First-principles data

Calculations on a surface Ta atom (bonded to 10 Ta, and to Si of the adsorbate; 0.1 Å above the adsorbate-free surface's top heavy atom) beside reacted SiCl4 (split into ClSi (on Ta) and 3 × Cl (on Ta)) on pristine Ta(110) (coverage 0.81 × 10¹⁴ cm⁻²) with RPBE ΔSCF on r2SCAN+rVV10 geometries (remark: its lab check passed, but had no case like this; other products may be lower) yield a core-level Ta 4f7/2 binding energy (from the Fermi level, calibrated to one measured line) of 22.05 eV and a core-level Ta 4f7/2 binding-energy shift (relative to the substrate's own line) of 0.48 eV.
Calculations on a surface Ta atom (bonded to H and 5 N; 0.7 Å below the adsorbate-free surface's top heavy atom; one of 2 alike) beside intact adsorbed B2H6 on bare, distorted (100) surface of cubic TaN (coverage 0.65 × 10¹⁴ cm⁻²) with PBEsol ΔSCF on r2SCAN+rVV10 geometries (remark: its lab check passed, but had no case like this; the thin slab distorts; the surface is metastable, as it has a lower form; the slab is probably too thin, so it may be 0.4 eV off; its calibration, in a metal, may not carry over; at best metastable, as a reacted form is lower) yield a core-level Ta 4f7/2 binding energy (from the Fermi level, calibrated to one measured line) of 23.70 eV.
With RPBE ΔSCF on r2SCAN+rVV10 geometries, we obtain for a Ta atom (in Cl4Ta; bonded to 4 Cl, and to 4 Al of the surface) of the adsorbed product of the step TaCl5 → TaCl4* + Cl* on pristine Al(111) (coverage 0.91 × 10¹⁴ cm⁻²) (remark: its lab check passed, but had no case like this; its calibration, in a metal, may not carry over; the product may have lower forms; less sure for a transition metal in a compound) a core-level Ta 4f7/2 binding energy (from the Fermi level, calibrated to one measured line) of 23.67 eV.